Simulation summary

Task: estimate the PBEsol (partly with r2SCAN force constants) + T-matrix and Boltzmann transport result for Cr at the Ga position in monoclinic gallium oxide (octahedral Ga site, neutral, 3 unpaired electrons, 1e20 defects/cm³) (remark: the same calculation in r2SCAN missed its lab check; leaves out scattering by the defect's spin or reorientation).
Answer: average defect scattering rate of 1.5 THz phonons from mass contrast alone 0.031 ns⁻¹, average defect scattering rate of 2 THz phonons from mass contrast alone 0.12 ns⁻¹, average defect scattering rate of 3 THz phonons from mass contrast alone 0.51 ns⁻¹, average defect scattering rate of 4 THz phonons from mass contrast alone 4.1 ns⁻¹ and average defect scattering rate of 6 THz phonons from mass contrast alone 6.1 ns⁻¹

Q: What does r2SCAN + T-matrix and Boltzmann transport give for P at the O position in corundum (alumina) (charge -1, no free-carrier scattering, 1e20 defects/cm³) (remark: this method missed its lab check on dopants that give free carriers)?
A: The average defect scattering rate of 2 THz phonons from mass contrast alone is 0.022 ns⁻¹, the average defect scattering rate of 3 THz phonons from mass contrast alone is 0.12 ns⁻¹, the average defect scattering rate of 4 THz phonons from mass contrast alone is 0.41 ns⁻¹, the average defect scattering rate of 6 THz phonons from mass contrast alone is 3.1 ns⁻¹, the average defect scattering rate of 8 THz phonons from mass contrast alone is 11 ns⁻¹ and the average defect scattering rate of 12 THz phonons from mass contrast alone is 26 ns⁻¹.

Q: What does PBEsol (partly with r2SCAN force constants) + T-matrix and Boltzmann transport give for Hf at the B position in zinc-blende boron phosphide (charge +1, Hf relaxed off the site, no free-carrier scattering, 1e20 defects/cm³) (remark: the same calculation in r2SCAN missed its lab check on dopants that give free carriers; from a small supercell, whose images affect the defect strongly)?
A: The average defect scattering rate of 1.5 THz phonons from mass contrast alone is 1.6 ns⁻¹, the average defect scattering rate of 2 THz phonons from mass contrast alone is 7.2 ns⁻¹, the average defect scattering rate of 3 THz phonons from mass contrast alone is 180 ns⁻¹, the average defect scattering rate of 4 THz phonons from mass contrast alone is 520 ns⁻¹, the average defect scattering rate of 6 THz phonons from mass contrast alone is 68 ns⁻¹ and the average defect scattering rate of 8 THz phonons from mass contrast alone is 66 ns⁻¹.

Task: estimate the r2SCAN + T-matrix and Boltzmann transport result for Ni at the Si position in 3C-silicon carbide in #216 (charge +2, no free-carrier scattering, 1e20 defects/cm³) (remark: this method missed its lab check on dopants that give free carriers).
Answer: average defect scattering rate of 2 THz phonons from mass contrast alone 0.086 ns⁻¹, average defect scattering rate of 3 THz phonons from mass contrast alone 0.52 ns⁻¹, average defect scattering rate of 4 THz phonons from mass contrast alone 2.2 ns⁻¹, average defect scattering rate of 6 THz phonons from mass contrast alone 29 ns⁻¹, average defect scattering rate of 8 THz phonons from mass contrast alone 110 ns⁻¹ and average defect scattering rate of 12 THz phonons from mass contrast alone 43 ns⁻¹

Task: estimate the PBEsol (partly with r2SCAN force constants) + T-matrix and Boltzmann transport result for Br on N's site in wurtzite AlN in P63mc (charge +2, no free-carrier scattering, 1e20 defects/cm³) (remark: the same calculation in r2SCAN missed its lab check on dopants that give free carriers).
Answer: average defect scattering rate of 2 THz phonons from mass contrast alone 0.99 ns⁻¹, average defect scattering rate of 3 THz phonons from mass contrast alone 7.2 ns⁻¹, average defect scattering rate of 4 THz phonons from mass contrast alone 42 ns⁻¹, average defect scattering rate of 6 THz phonons from mass contrast alone 160 ns⁻¹, average defect scattering rate of 8 THz phonons from mass contrast alone 61 ns⁻¹ and average defect scattering rate of 12 THz phonons from mass contrast alone 100 ns⁻¹

Q: What does HSE06 (partly with r2SCAN force constants) + T-matrix and Boltzmann transport give for Ta on In's site in zinc-blende InP in F-43m (neutral, 2 unpaired electrons, 1e20 defects/cm³) (remark: the same calculation in r2SCAN missed its lab check; leaves out scattering by the defect's spin or reorientation; from a small supercell, whose images affect the defect strongly)?
A: The average defect scattering rate of 0.5 THz phonons from mass contrast alone is 0.016 ns⁻¹, the average defect scattering rate of 1 THz phonons from mass contrast alone is 0.45 ns⁻¹, the average defect scattering rate of 1.5 THz phonons from mass contrast alone is 8.9 ns⁻¹, the average defect scattering rate of 2 THz phonons from mass contrast alone is 24 ns⁻¹ and the average defect scattering rate of 3 THz phonons from mass contrast alone is 12 ns⁻¹.

Task: estimate the r2SCAN + T-matrix and Boltzmann transport result for H at the Sb position in AlSb (aluminum antimonide) (charge -2, H relaxed off the site, like an interstitial beside a vacancy, no free-carrier scattering, 1e20 defects/cm³) (remark: this method missed its lab check on dopants that give free carriers; rough, as an atom is too loosely held to be harmonic).
Answer: average defect scattering rate of 0.5 THz phonons from mass contrast alone 0.062 ns⁻¹, average defect scattering rate of 1 THz phonons from mass contrast alone 0.95 ns⁻¹, average defect scattering rate of 1.5 THz phonons from mass contrast alone 5.3 ns⁻¹, average defect scattering rate of 2 THz phonons from mass contrast alone 19 ns⁻¹ and average defect scattering rate of 3 THz phonons from mass contrast alone 78 ns⁻¹

Task: estimate the r2SCAN + T-matrix and Boltzmann transport result for Sn at the Mg position in MgO (magnesium oxide) (neutral, 1e20 defects/cm³) (remark: this method missed its lab check).
Answer: average defect scattering rate of 2 THz phonons from mass contrast alone 2.2 ns⁻¹, average defect scattering rate of 3 THz phonons from mass contrast alone 28 ns⁻¹, average defect scattering rate of 4 THz phonons from mass contrast alone 370 ns⁻¹, average defect scattering rate of 6 THz phonons from mass contrast alone 70 ns⁻¹, average defect scattering rate of 8 THz phonons from mass contrast alone 29 ns⁻¹ and average defect scattering rate of 12 THz phonons from mass contrast alone 21 ns⁻¹

Task: estimate the r2SCAN + T-matrix and Boltzmann transport result for Zr on Al's site in zinc-blende AlAs in F-43m (charge +1, no free-carrier scattering, 1e20 defects/cm³) (remark: this method missed its lab check on dopants that give free carriers).
Answer: average defect scattering rate of 0.5 THz phonons from mass contrast alone 0.012 ns⁻¹, average defect scattering rate of 1 THz phonons from mass contrast alone 0.24 ns⁻¹, average defect scattering rate of 1.5 THz phonons from mass contrast alone 2.0 ns⁻¹, average defect scattering rate of 2 THz phonons from mass contrast alone 15 ns⁻¹, average defect scattering rate of 3 THz phonons from mass contrast alone 37 ns⁻¹ and average defect scattering rate of 4 THz phonons from mass contrast alone 22 ns⁻¹

Task: estimate the HSE06 (partly with r2SCAN force constants) + T-matrix and Boltzmann transport result for Ta on Zn's site in wurtzite ZnO in P63mc (charge +3, no free-carrier scattering, 1e20 defects/cm³) (remark: the same calculation in r2SCAN missed its lab check on dopants that give free carriers; the longest shear waves are probably too slow).
Answer: average defect scattering rate of 0.5 THz phonons from mass contrast alone 0.036 ns⁻¹ and average defect scattering rate of 1 THz phonons from mass contrast alone 0.69 ns⁻¹

Task: estimate the r2SCAN + T-matrix and Boltzmann transport result for an Y substitutional in Ge (germanium) (charge +1, Y relaxed off the site, no free-carrier scattering, 1e20 defects/cm³) (remark: this method missed its lab check on dopants that give free carriers; rough, as an atom is too loosely held to be harmonic; sensitive to a small gap between the defect's levels).
Answer: average defect scattering rate of 0.5 THz phonons from mass contrast alone 0.00056 ns⁻¹, average defect scattering rate of 1 THz phonons from mass contrast alone 0.010 ns⁻¹, average defect scattering rate of 1.5 THz phonons from mass contrast alone 0.079 ns⁻¹, average defect scattering rate of 2 THz phonons from mass contrast alone 0.73 ns⁻¹, average defect scattering rate of 3 THz phonons from mass contrast alone 1.4 ns⁻¹ and average defect scattering rate of 4 THz phonons from mass contrast alone 0.55 ns⁻¹

Q: What does r2SCAN + T-matrix and Boltzmann transport give for F on O's site in monoclinic HfO2 in P21/c (threefold O site, charge +1, no free-carrier scattering, 1e20 defects/cm³) (remark: this method missed its lab check on dopants that give free carriers; the host's anharmonic force constants fit less well than usual)?
A: The average defect scattering rate of 1.5 THz phonons from mass contrast alone is 0.00035 ns⁻¹, the average defect scattering rate of 2 THz phonons from mass contrast alone is 0.0011 ns⁻¹, the average defect scattering rate of 3 THz phonons from mass contrast alone is 0.0061 ns⁻¹, the average defect scattering rate of 4 THz phonons from mass contrast alone is 0.045 ns⁻¹, the average defect scattering rate of 6 THz phonons from mass contrast alone is 0.78 ns⁻¹ and the average defect scattering rate of 8 THz phonons from mass contrast alone is 9.3 ns⁻¹.

Task: estimate the PBEsol (partly with r2SCAN force constants) + T-matrix and Boltzmann transport result for Sb at the In position in ZnInGaO4 (indium gallium zinc oxide) in #160 (ordered model, charge +2, no free-carrier scattering, 1e20 defects/cm³) (remark: the same calculation in r2SCAN missed its lab check on dopants that give free carriers; the real, disordered material conducts heat much less well).
Answer: average defect scattering rate of 0.5 THz phonons from mass contrast alone 6.1e-05 ns⁻¹, average defect scattering rate of 1 THz phonons from mass contrast alone 0.00099 ns⁻¹, average defect scattering rate of 1.5 THz phonons from mass contrast alone 0.0062 ns⁻¹, average defect scattering rate of 2 THz phonons from mass contrast alone 0.023 ns⁻¹, average defect scattering rate of 3 THz phonons from mass contrast alone 0.59 ns⁻¹ and average defect scattering rate of 4 THz phonons from mass contrast alone 0.48 ns⁻¹

Q: What does PBEsol (partly with r2SCAN force constants) + T-matrix and Boltzmann transport give for Li on In's site in zinc-blende InAs in F-43m (charge -2, no free-carrier scattering, 1e20 defects/cm³) (remark: the same calculation in r2SCAN missed its lab check on dopants that give free carriers; the change in the bonds probably reaches beyond the atoms calculated; the host's gap nearly or wholly closes in this functional)?
A: The average defect scattering rate of 0.5 THz phonons from mass contrast alone is 0.062 ns⁻¹, the average defect scattering rate of 1 THz phonons from mass contrast alone is 1.3 ns⁻¹, the average defect scattering rate of 1.5 THz phonons from mass contrast alone is 15 ns⁻¹ and the average defect scattering rate of 2 THz phonons from mass contrast alone is 41 ns⁻¹.

Q: What does r2SCAN + T-matrix and Boltzmann transport give for a Pt substitutional in Si (silicon) (charge +1, 1 unpaired electron, no free-carrier scattering, 1e20 defects/cm³) (remark: this method missed its lab check on dopants that give free carriers; leaves out scattering by the defect's spin or reorientation; rough, as its electronic state depends on the k-points)?
A: The average defect scattering rate of 1 THz phonons from mass contrast alone is 1.3 ns⁻¹, the average defect scattering rate of 1.5 THz phonons from mass contrast alone is 12 ns⁻¹, the average defect scattering rate of 2 THz phonons from mass contrast alone is 140 ns⁻¹, the average defect scattering rate of 3 THz phonons from mass contrast alone is 160 ns⁻¹, the average defect scattering rate of 4 THz phonons from mass contrast alone is 77 ns⁻¹ and the average defect scattering rate of 6 THz phonons from mass contrast alone is 74 ns⁻¹.

Q: What does PBEsol (partly with r2SCAN force constants) + T-matrix and Boltzmann transport give for H at the N position in BN (boron nitride) in #216 (charge +1, 1 unpaired electron, no free-carrier scattering, 1e20 defects/cm³) (remark: the same calculation in r2SCAN missed its lab check on dopants that give free carriers; leaves out scattering by the defect's spin or reorientation; from a small supercell, whose images affect the defect strongly)?
A: The average defect scattering rate of 3 THz phonons from mass contrast alone is 0.024 ns⁻¹, the average defect scattering rate of 4 THz phonons from mass contrast alone is 0.074 ns⁻¹, the average defect scattering rate of 6 THz phonons from mass contrast alone is 0.36 ns⁻¹, the average defect scattering rate of 8 THz phonons from mass contrast alone is 1.1 ns⁻¹, the average defect scattering rate of 12 THz phonons from mass contrast alone is 4.9 ns⁻¹ and the average defect scattering rate of 16 THz phonons from mass contrast alone is 18 ns⁻¹.